First-principles data

Task: estimate the BLYP result for a (11-20) slab of SnMgAs2 (space group R3m) (6.4 Å film).
Answer: ionization energy 4.77 eV

Q: What does DFT (PBEsol) give for a (10-10) slab of Al2ScN3 (space group P-3m1) (9.1 Å film)?
A: The ionization energy is 4.17 eV.

Q: What does HSE06@PBE give for a (11-20) slab of alpha-GaLiO2 (5.8 Å film)?
A: The ionization energy is 7.31 eV.

Q: What does DFT (PBE) give for a (100) slab of α-cristobalite GeO2 (9.9 Å film)?
A: The ionization energy is 8.24 eV.